Simulation summary

MgZrSi2O7 in C2 by DD-r2SCANH => calculated band gap 8.0 eV
LaY5As6 in #12 by DFT-HSE06 (remark: doubtful: it includes the strain energy of another functional's geometry) => formation energy -1.8 eV/atom